DFT results

According to r2SCAN molecular dynamics, one impact of a neutral 50 eV Ar atom on β-Si3N4(0001) with 6.0 NH2 and 6.0 NH per nm² after 6.0 NH2 per nm² were exchanged for Cl (incident along the surface normal, aim point 0.1 Å from the topmost Si, trajectory 1.00 Å from Cl (1.7 Å above the top) and 0.10 Å from Si (0.1 Å below the top), T = 0 K, depth measured down from the topmost host atom (negative above)) (remark: one trajectory, not a mean) has a depth of the projectile (at 32.1 fs) of -1.51 Å, a depth of the projectile (at 72.7 fs) of -0.63 Å, a depth of the projectile (at 125.9 fs) of -1.47 Å, a depth of the projectile (at 191.3 fs) of -3.57 Å and a depth of the projectile (at 238.8 fs) of -5.21 Å.